Crystal	Case	Theory	Remark	Result
CH3CHCH* → CH2CHCH* + H* on Al/Co-terminated CoAl(110)	-	RPBE//rev-vdW-DF2	not checked against measurements	ΔEr (each adsorbed species calculated separately) 0.12 eV
elementary step CH2NH2* + * → CH2* + NH2* on Si-terminated NbSi2(10-12)	-	RPBE//rev-vdW-DF2	not checked against measurements	ΔEr (each adsorbed species calculated separately) -0.88 eV
clean GaP(110) surface	reaction Te (adatom) + P (top layer) → Te (top layer) + P (adatom) (an adatom's exchange into the top layer), periodic surface cell, 1.25 nm²	r2SCAN+rVV10	not checked against measurements	reaction energy (ΔE_rxn) 0.80 eV; reaction energy into the product at the optimal site identified 0.56 eV
4H-polytype SiC, (000-1) surface with bilayer steps, remaining dangling bonds terminated by H	reaction CH3* + H* → CH2* + H2(g) (elimination from an adsorbed fragment; the group's H leaves with the other site's H, and its C atom bonds to that site) at two neighbouring atoms of a step's edge (Si-CH3 and Si-H), periodic surface cell, 2.62 nm²	ωB97M-V//r2SCAN+rVV10 with a CCSD(T) cluster correction	not checked against measurements	reaction energy including product desorption 2.82 eV; pre-desorption reaction energy (to adsorbed products) 2.75 eV; energy cost of desorbing the gaseous product from the surface 0.07 eV
bare W(110)	reaction [O]* + MoCl5 → Cl* + [O]MoCl4 at a full inhibitor layer of butanoic acid (bound by nPrCOOH → C4H7O* + O* + ½ H2; 4.0 per nm²), 1.48 nm² cell	rev-vdW-DF2//r2SCAN+rVV10	not checked against measurements	overall energy change of reaction from isolated reactants to isolated products 0.66 eV
H2* + Cl* → HCl* + H* on Mo(110) predosed to 5.3 Cl per nm²	cell cross-section 1.12 nm^2	rev-vdW-DF2	not checked against measurements; the layer rearranges into a higher form than its reference, and a lower one may exist; an adsorbed state may be short-lived	ΔEr (each adsorbed species calculated separately) 0.88 eV
reaction Mo(OH)* + H* → Mo* + H2O* on Mo/Si-terminated tetragonal MoSi2(110)	-	r2SCAN+rVV10//rev-vdW-DF2	this method puts whole depositions too far uphill	ΔEr (each adsorbed species calculated separately) 1.01 eV
decomposition of adsorbed (CH3)3CNH2 to adsorbed CH3C(CH3)CH3 and adsorbed NH2 on N/Ti-terminated TiN(100)	-	rev-vdW-DF2	not checked against measurements	ΔEr (each adsorbed species calculated separately) 0.46 eV
reaction SiN(C(CH3)(NCH(CH3)2))(CH(CH3)2)* → iPr-amd* + Si* on Si-terminated NiSi2(111)	iPr-amd: N,N'-diisopropylacetamidinate	r2SCAN+rVV10//rev-vdW-DF2	not checked against measurements	ΔEr (each adsorbed species calculated separately) -0.17 eV
CH3NH2(ads) → CH2NH2(ads) + H(ads) on the Ru(10-11) surface	-	r2SCAN+rVV10//rev-vdW-DF2	not checked against measurements	ΔEr (each adsorbed species calculated separately) -0.54 eV
dissociation of adsorbed Al(N(CH3)2)Br into adsorbed Al(N(CH3)2) and adsorbed Br on the Al-terminated Al3Ti(110) surface	-	RPBE//rev-vdW-DF2	this method puts whole depositions too far uphill	ΔEr (each adsorbed species calculated separately) 0.83 eV
splitting of an adsorbed CO species into atomic C and atomic O, both adsorbed on Ir(211)	-	RPBE//rev-vdW-DF2	not checked against measurements	ΔEr (each adsorbed species calculated separately) 1.08 eV